Computed values

- GaMoO4F (P4/nmm), at 4 GPa: GW (G0W0 from HSE06) calculated band gap 5.95 eV
- rhombohedral LiFeHf2O6 (No. 146), in the unit cell of LiFeTi2O6: HSE calculated band gap 3.82 eV
- orthorhombic Re5Ga (No. 65), (100) biaxial strain, ε = +1.5%: LAK calculated band gap 0.00 eV
- tetragonal V2ZnPd5 (No. 139): DFT-LDA calculated band gap 0.00 eV
- tetragonal Y3Zn2Ga (No. 123): GAM calculated band gap 0.00 eV
- trigonal V6CN2 (No. 149), in the unit cell of Ta6CN2: HSE12 calculated band gap 0.00 eV
- tetragonal ZnHfBi (No. 129): HSE calculated band gap 0.00 eV
- La3Bi6SbAs2 (C2/m): HISS+SOC calculated band gap 0.00 eV
- trigonal GaB2P2Sb (No. 156), at 5 gigapascals: r²SCAN calculated band gap 0.29 eV
- hexagonal Ca3NAs (No. 194): HSE calculated band gap 1.16 eV
- orthorhombic LaTaO4 (No. 36), (010) biaxial strain, ε = -2.4%: RS-DDH+SOC calculated band gap 5.52 eV
- monoclinic NaICl2 (No. 15), +2% biaxial (001) strain at constant perpendicular cell length: HSE calculated band gap 2.68 eV
- hexagonal Pd2CuZn6 (No. 189): HSEsol+SOC calculated band gap 0.00 eV
- LaYTl2Te2S2 (P2/m): DSH calculated band gap 1.30 eV
- trigonal PbHgSnS3 (No. 156): vdW-DF2 calculated band gap 0.20 eV
- monoclinic HfSe3 (No. 11), applied [100]–[010] shear of +0.75%: r²SCAN calculated band gap 0.52 eV; vs lab value: unstrained HfSe3 (ZrSe3 type, P21/m): optical gap 1.02 eV (diffuse reflectance spectroscopy)
- monoclinic Hf2HgI2Br2 (No. 12), in the unit cell of Ti2HgI2Br2: HISS calculated band gap 1.25 eV
- monoclinic IrSnTe (No. 14), (001) biaxial strain, ε = -3%: HISS+SOC calculated band gap 0.70 eV
- monoclinic CdN6 (No. 5): HSE calculated band gap 4.14 eV
- monoclinic ordered Sb2Se2Te0.5S0.5 (No. 10), (001) biaxial strain, ε = -1.5%: HISS calculated band gap 0.55 eV
- tetragonal ordered Hg0.5Zn0.5Se (No. 122): evGW0@r2SCAN calculated band gap 0.93 eV
- trigonal ordered Mg0.25Cd0.25Zn0.5Se (No. 156): B3PW91 calculated band gap 2.33 eV
- monoclinic ordered Sr0.75Ca0.25AuP (No. 12): GGA-PBEsol calculated band gap 0.00 eV
- tetragonal NaPtPS4 (No. 140), at 1 gigapascals: DFT-LDA calculated band gap 1.26 eV